AA-stacked graphite (C) / r²SCAN+rVV10 / DOS at the Fermi level 0.015 per eV per atom
Sc2Pd2Ge (#15) / r2SCAN / DOS at the Fermi level 0.42 per eV per atom
CaLa5Te6 (C2/m) / r²SCAN+rVV10 / DOS at the Fermi level 0.54 per eV per atom
Ti4NbCo (C2/m) / r2SCAN / DOS at the Fermi level 1.09 per eV per atom
Hf6RuAl2 (#189) / r2SCAN / DOS at the Fermi level 0.92 per eV per atom
CrMnRh4Ga2 (P4/mmm) / r2SCAN / DOS at the Fermi level 0.38 per eV per atom
Y3PdPt2 (#65) / r2SCAN / DOS at the Fermi level 0.53 per eV per atom
Sr2Rh3PtSb4 (P-4m2) / r2SCAN / DOS at the Fermi level 0.50 per eV per atom
Pd3Pt4In2 (#12) / r2SCAN / DOS at the Fermi level 0.51 per eV per atom
Ta2Ir2In (#127) / r2SCAN / DOS at the Fermi level 0.49 per eV per atom
Hf4ZnC2As (#187) / r2SCAN / DOS at the Fermi level 0.52 per eV per atom
TaCoRuGa (#216) / r2SCAN / DOS at the Fermi level 0.32 per eV per atom
ScTiN2 (R-3m) / r2SCAN / DOS at the Fermi level 0.32 per eV per atom
Rh2AgZn3 (#123) / r2SCAN / DOS at the Fermi level 0.24 per eV per atom
Co5ZnAl4 (P4/mmm) / r2SCAN / DOS at the Fermi level 0.26 per eV per atom
Sr2AuIn3 (#69) / r2SCAN / DOS at the Fermi level 0.40 per eV per atom
Ba3Pt3Ga (#12) / r2SCAN / DOS at the Fermi level 0.40 per eV per atom
MnCuAuZn (F-43m) / r2SCAN / DOS at the Fermi level 0.35 per eV per atom
SrAg2Au (#63) / r2SCAN / DOS at the Fermi level 0.31 per eV per atom
BaIn4Ga2 (Cmmm) / r2SCAN / DOS at the Fermi level 0.41 per eV per atom
Ag4Au8Sb (#25) / r2SCAN / DOS at the Fermi level 0.28 per eV per atom
Sc3ZrNi2 (#26) / r2SCAN / DOS at the Fermi level 0.95 per eV per atom
FeNb4Te4 (#55) / r²SCAN+rVV10 / DOS at the Fermi level 0.44 per eV per atom
La10Ga3As3 (#189) / r2SCAN / DOS at the Fermi level 0.81 per eV per atom